Computed values

crystal & symmetry & theory & ħω_p [eV] & root mean square (RMS) electron velocity on the Fermi surface [×10⁵ m/s] & electrical resistivity times electron MFP [×10⁻¹⁶ Ω m²] & plasma frequency along the direction where it is lowest [eV] & maximum plasma energy ħω_p [eV] & figure of merit ρλ along the optimal transport axis [×10⁻¹⁶ Ω m²] \\
\hline
ordered Mg0.5Zn0.5Pd2 & #12 & r2SCAN & 6.42 & 8.90 & 10.8 & 5.98 & 6.72 & 9.74 \\
Pt7Sn3 & C2/m & r2SCAN & 2.46 & 3.98 & 34.7 & 2.10 & 2.65 & 30.1 \\